DFT results

formula; space group; method; remark; energy of mixing from Ti3GaC and Ti3GaB in the Cmcm structure [meV/atom]
Ga2Ti6BC; C2/m; LDA; doubtful: it includes the strain energy of another functional's geometry; 3.501